crystal  symmetry  case  functional  remark  result
α-cristobalite SiO2(101) with 4.9 single silanols per nm²  -  B atom (in C6H19BHfN3O2; bonded to 2 O, and to O of the surface) of the adsorbed product of the step B-O-H* + Hf(NMe2)4 → B-O-Hf(NMe2)3* + HNMe2 (earlier: BCl3 binds at O-H and loses Cl as HCl, then H2O replaces the grafted group's Cl with OH, releasing HCl (twice)), coverage 0.61 per nm²  r²SCAN ΔSCF on r²SCAN+rVV10 geometries  not checked against measurements; the product may have lower forms  B 1s XPS shift due to initial-state effects, relative to B with 3 bonded Cl neighbors in BCl3 vapor -1.63 eV
h-BN  P63/mmc  antisite B on the N sublattice (B(N)), at the measured lattice, charge 0, atom: B with 3 B at 1.60 Å, part of the defect  r²SCAN ΔSCF  such values missed their lab check, which had only other elements  initial-state B 1s binding-energy shift with respect to the pristine crystal -3.38 eV
clean RuAl(110) surface  -  B atom (bonded to 4 H and B) of intact adsorbed B2H6, at a coverage of 1.00/nm²  r²SCAN ΔSCF on r²SCAN+rVV10 geometries  not checked against measurements; at best metastable, as a reacted form is lower  initial-state B 1s CLS vs B bonded to 4 H and B in B2H6(g), with the adsorbate-free surface work function Φ added 0.45 eV